a Zn vacancy with added 2 H near the interface of amorphous Al2O3 on ZnO(11-20), 2.3 Å into the ZnO from interface 1 / HISS (remark: one site in one model; the same calculation in HSE06 missed its lab check) / +2/0 trap level above the ZnO valence band edge: 1.25 eV